Computed values

Task: estimate the r²SCAN+rVV10 result for RbTaTe3 (P6_3/mmc) (element: Te).
Answer: Te EFG Vzz 13.21 10²¹ V/m² and tellurium quadrupole asymmetry parameter 1